First-principles data

Compound & Symmetry & System & Theory & ²⁷Al C$_Q$ [MHz] & Integrated spin magnetization in the atom's Voronoi volume [electrons] \\
\hline
wurtzite AlN & P63mc & Ru on Al's site, charge 0, spin 1/2, about C1 symmetry, nucleus: Al with 4 N at 1.88 to 1.89 Å, 3.15 Å from the atom with the most spin & PBEsol on HSE06 geometries & -1.75 & 0.009 \\
α-Al$_2$O$_3$ & R-3c & Ca substituting for Al neighboring Zn substituting for Al, charge -1, spin 1/2, about C1 symmetry, nucleus: Al with 6 O at 1.82 to 1.97 Å, 1.97 Å from the atom with the most spin & r²SCAN on HSE06 geometries & 3.52 & -0.007 \\